Calculated properties

At the DFT-HSE06 level, ordered Ge₀.₂₅Si₀.₇₅ (space group P3m1, No. 156) (keeping the SnSi₃ lattice) shows a calculated minimum direct band gap of 1.075 eV.
According to GW (G₀W₀@r²SCAN), bismuth telluride (Bi₂Te₃) (space group C2, No. 5) has a calculated minimum direct band gap of 0.855 eV. In the lab, Bi2Te3 (R-3m) shows a smallest direct gap of 0.18 eV.
According to r²SCAN0, orthorhombic yttrium orthoaluminate has a calculated minimum direct band gap of 8.675 eV.
According to DFT-r2SCAN, thallium lead trichloride (TlPbCl₃) (space group Pnma, No. 62) (keeping the TlPbBr₃ lattice) (remark: doubtful: a control may not isolate what it is meant to, or may not be quite as described) has a calculated minimum direct band gap of 3.614 eV.
According to PBE0, BClBrI (space group P2₁/m, No. 11) (biaxially strained by +1% in the (010) plane, cell otherwise fixed) has a calculated minimum direct band gap of 5.448 eV.
At the SG4 level, Cd4HgZnSe6 (space group P3m1) shows a calculated minimum direct band gap of 0.164 eV.
According to DFT-HSE06, Ca₃SO₆ (space group R3̄, No. 148) has a calculated minimum direct band gap of 6.196 eV.
At the DFT-HSE06 level, ordered Ga₀.₂₅Al₀.₇₅P₀.₅As₀.₅ (space group Amm2, No. 38) ((010) biaxial strain, ε = -0.8%) shows a calculated minimum direct band gap of 2.035 eV, an energy relative to the unstrained structure of 1.518 meV per atom and a mean in-plane stress σ∥ (positive = tensile) of -1.411 GPa.
At the DD-r²SCANH level, RhBO₃ (space group R3̄c, No. 167) shows a calculated minimum direct band gap of 2.919 eV.
At the HSE06+D3 level, CS2 (space group P42/mnm) shows a calculated minimum direct band gap of 4.064 eV.
According to HSE06+D3, C₈H₈N₄O₂ (space group P2₁/c, No. 14) (at p = 1 GPa) has a calculated minimum direct band gap of 5.654 eV.
At the DFT-HSE06 level, K₃AsP₂ (space group C2/c, No. 15) (under uniaxial strain of +1.6% in the [100] direction, other dimensions fixed) shows a calculated minimum direct band gap of 1.242 eV.
According to PBEsol0, Ca2MoO5 (space group C2) has a calculated minimum direct band gap of 5.298 eV.
At the r²SCAN+D3(BJ) level, C6H8N2 (space group P21/c) (at 4.5 GPa) shows a calculated minimum direct band gap of 2.675 eV.
According to PBEsol0, iron disilicide (FeSi₂) (space group Cmce, No. 64) has a calculated minimum direct band gap of 2.448 eV. Experimentally, it has a smallest direct gap of 0.83 eV.
According to DFT-HSE06, Rb₅CuO₂Te (space group P4/mmm, No. 123) has a calculated minimum direct band gap of 2.192 eV.